Simulation summary

r²SCAN+rVV10 run on Ba₂AsS₃Cl (Pnma, No. 62) finished: first-neighbor distance r(As–S) = 2.24 Å, first-neighbor distance r(Ba–S) = 3.12 Å, first-neighbor distance r(Ba–Cl) = 3.16 Å
r²SCAN+U run on Rb₂PuF₅ (Pnma, No. 62) finished: first-neighbor distance r(Pu–F) = 2.29 Å, first-neighbor distance r(Rb–F) = 2.80 Å
r²SCAN+rVV10 run on Sr₂GaAlSe₅ (Cmc2₁, No. 36) finished: first-neighbor distance r(Ga–Se) = 2.35 Å, first-neighbor distance r(Al–Se) = 2.39 Å, first-neighbor distance r(Sr–Se) = 3.08 Å
r2SCAN run on Hf2ZnGa3 (Cmmm) finished: first-neighbor distance r(Ga–Ga) = 2.74 Å, first-neighbor distance r(Hf–Ga) = 2.77 Å, first-neighbor distance r(Zn–Ga) = 2.84 Å
r2SCAN run on Sc₅Ru₄Pt (P4/mmm, No. 123) finished: first-neighbor distance r(Sc–Ru) = 2.72 Å, first-neighbor distance r(Sc–Pt) = 2.83 Å
r2SCAN run on Mg₂PtZn (Pmmn, No. 59) finished: first-neighbor distance r(Mg–Zn) = 2.69 Å, first-neighbor distance r(Mg–Pt) = 2.78 Å
r²SCAN+U run on KPuF₄ (P4/mmm, No. 123) finished: first-neighbor distance r(Pu–F) = 2.40 Å, first-neighbor distance r(K–F) = 2.67 Å
r²SCAN+U run on Co₃MnO₈ (P6₃mc, No. 186) finished: first-neighbor distance r(Co–O) = 1.84 Å, first-neighbor distance r(Mn–O) = 1.89 Å
r2SCAN run on Zr₄GaGe₃ (Pm, No. 6) finished: first-neighbor distance r(Ga–Ge) = 2.56 Å, first-neighbor distance r(Ge–Ge) = 2.67 Å, first-neighbor distance r(Zr–Ge) = 2.75 Å
r²SCAN+rVV10 run on C₁₄H₂₀O₂ (P2₁/c, No. 14) finished: first-neighbor distance r(C–H) = 1.08 Å, first-neighbor distance r(C–O) = 1.23 Å, first-neighbor distance r(C–C) = 1.35 Å
r²SCAN+rVV10 run on ZrNbTe₄ (C2/m, No. 12) finished: first-neighbor distance r(Nb–Te) = 2.83 Å, first-neighbor distance r(Zr–Te) = 2.88 Å
r2SCAN run on Ti₅Fe₄Sb₄ (R3m, No. 160) finished: first-neighbor distance r(Ti–Fe) = 2.41 Å, first-neighbor distance r(Fe–Sb) = 2.51 Å, first-neighbor distance r(Ti–Ti) = 2.67 Å
r2SCAN run on Hf₂ZrRu₅B₂ (P4/mbm, No. 127) finished: first-neighbor distance r(Ru–B) = 2.21 Å, first-neighbor distance r(Zr–Ru) = 2.70 Å, first-neighbor distance r(Hf–B) = 2.72 Å
r²SCAN+rVV10 run on C6H12N6O8Pt (P21/c) finished: first-neighbor distance r(N–H) = 1.01 Å, first-neighbor distance r(C–O) = 1.22 Å, first-neighbor distance r(C–N) = 1.33 Å, first-neighbor distance r(Pt–O) = 2.01 Å
r2SCAN run on Sc5CdZn4 (P4/mmm) finished: first-neighbor distance r(Sc–Zn) = 2.88 Å, first-neighbor distance r(Sc–Cd) = 3.05 Å
r2SCAN run on Mn2InC (P63/mmc) finished: first-neighbor distance r(Mn–C) = 2.00 Å, first-neighbor distance r(Mn–In) = 2.87 Å